Simulation summary

[r²SCAN] D019 Ti3In: color coordinate difference a* − b* = 1.5
[r²SCAN+rVV10] BaSnS2 (#14): heat of formation = -1.53 eV per atom